DFT-r2SCAN predicts that orthorhombic PdNiGeSi (Pmn2$_{1}$, orthorhombic) has an average DOS within approximately ±0.2 eV of the Fermi level of 0.268 states/eV per atom. OFR2 gives tetragonal Y$_{2}$Rh$_{2}$Au (P4/mbm, tetragonal) an average DOS within approximately ±0.2 eV of the Fermi level of 0.569 states/eV per atom.